Compound	Symmetry	System	Theory	Remark	Result
TiTaGeSi3	C2	-1.2% biaxial strain in the (100) plane	PET-OMAD-S (machine-learned potential)	-	volume 14 A^3/atom
AlIn₂As₂Sb	Imm2, No. 44	-1% uniaxial strain along [001]	DFT (PBEsol)	-	longest Sb–neighbour distance in the first coordination sphere 2.772 angstrom; average lateral strain 0.339 %
AgCu11Al4	P-4m2	at 9 GPa	DFT (PBE)	-	change in cell volume -5.931 %
Sn₇Si₅	P3m1, No. 156	-3% biaxial strain in the (0001) plane	DFT (PBEsol)	doubtful	strain energy Es 17.17 meV atom⁻¹